Task: estimate the LAK ΔSCF on r²SCAN geometries result for a metal with a share of the trapped electrons at interstitial H (charge -1; with two electrons trapped on metals) in amorphous ternary oxide containing indium and gallium in a mole ratio of 3 to 1 (remark: not checked against measurements; a learned potential made the glass; some sites may ionize in a larger cell; some sites aren't minima in HSE06; some sites include a lasting rearrangement of the glass; most sites are probably less stable than at charge +1).
Answer: scatter (1σ) of the core-level Ga 2p binding-energy shift (over 8 sites where that is Ga) 0.28 eV

Task: estimate the r2SCAN result for GaP (F-43m) with Zn on 6.25% of the Ga sites (1.5×10²¹ cm⁻³) (periodic array of neutral dopants, at the undoped r2SCAN lattice, no spin-orbit coupling) (remark: the same calculation in HSE06 missed its lab check).
Answer: calculated change in the band gap on doping (between the host-like band edges) -0.024 eV